First-principles data

compound & case & method & remark & shift of the onset of the O K-edge absorption (relative to the same atom without the defect) [eV] & shift of the centroid of the O K-edge absorption (relative to the same atom without the defect) [eV] \\
\hline
amorphous InGaZnO4 of low density (4.75 g/cm³) & O atom (of a hydroxyl; neighbours Ga at 1.81 Å (which has 4 O), Zn at 1.98 Å (4 O); H at 0.966 Å; 0.97 Å from the defect) at interstitial H (charge +1; as a hydroxyl; nearest metals Ga at 2.4 Å, Zn at 2.6 Å, Ga at 3.2 Å, In at 3.2 Å and Ga at 3.4 Å) & r2SCAN with a full core hole & such values missed their lab check; a learned potential made the glass; includes a lasting rearrangement of the glass & 2.19 & 0.93 \\
amorphous In-Ga-Zn oxide (In:Ga:Zn = 1:4:1) & O atom (neighbours Ga at 1.84 Å (which has 4 O), Ga at 1.89 Å (5 O), Ga at 2.22 Å (5 O); 3.43 Å from the defect) at an O vacancy (charge 0; the missing O was bonded to 3 Ga; nearest metals Ga at 1.5 Å, Ga at 1.6 Å, Ga at 2.6 Å, Ga at 3.5 Å and Zn at 3.5 Å) & LAK with a full core hole on r2SCAN geometries & such values missed their lab check; a learned potential made the glass & -0.65 & -0.12 \\
non-crystalline In-Ga oxide of metal composition In:Ga = 1:5 & O atom (of a hydroxyl; neighbours Ga at 1.96 Å (which has 5 O), In at 2.15 Å (6 O); H at 0.995 Å; 1.0 Å from the defect) at interstitial H (charge +1; as a hydroxyl; nearest metals Ga at 2.4 Å, Ga at 2.5 Å, In at 2.5 Å, Ga at 2.8 Å and Ga at 2.9 Å) & LAK with a full core hole on r2SCAN geometries & such values missed their lab check; a learned potential made the glass & 1.88 & 0.95 \\